Formula & Case & Method & Remark & 2D polarization (in-plane) [pC/m] & Effective charge per metal atom averaged over the polar displacement [e] \\
\hline
an SnS-type monolayer of SnTe & at -2% biaxial strain, relaxed from a polar start & HSE06 on r2SCAN+rVV10 geometries & not checked against measurements & 133 & 7.5 \\